PBEsol predicts that NaLi2AsBr6 in R-3 (remark: without LO-TO splitting) has a highest-frequency Γ mode without LO–TO splitting of 297 cm⁻¹.

HSE06 gives La2ScSn2 in Immm (on the lattice of La2ScGe2) a calculated band gap of 0.00 eV.

PBEsol gives Hg$_{3}$S$_{2}$Se in No. 160 an atomic volume of 26.5 Å³/atom.

PET-OMAD-S (machine-learned potential) gives GaAlAsBi in No. 156 a lowest ω$_{opt}$(Γ) (< 0 if imaginary) of 36.58 cm⁻¹.